Computed values

At the rMGGAC level, Mg2PbSiP4 [I-4] shows a CBM effective mass of 0.39 m₀.

At the hybrid DFT (HSE06) level, the (10-10) surface of Eu2PBr [R-3m] (3.6 Å film) shows a WF of 3.51 eV.

At the DFT (LDA) level, a (100)-oriented surface of NaCuF3 (sodium copper trifluoride) [Pnma] (8.3 Å thick layer) (remark: doubtful) shows a WF of 6.43 eV.

According to DFT (r2SCAN), the (110) surface of HfRhCuZn [F-43m] (8.7 Å film) has a WF of 4.43 eV.